DFT results

Zr3Pd4 (R-3), (11-20) surface by r2SCAN+rVV10 -> specific surface energy 1.91 J/m^2
(1$\bar{1}$0) Nd$_{8}$AlCr$_{7}$O$_{24}$ surface (P$\bar{1}$) by r2SCAN+U -> specific surface energy 1.71 J/m^2
Sc$_{10}$As$_{3}$Te$_{3}$ (P$\bar{6}$2m) by PBEsol -> volume per atom 20.3 Å^3/atom
GaLa3OS5 (Pnma) by r2SCAN -> bulk modulus B$_{0}$ 76 GPa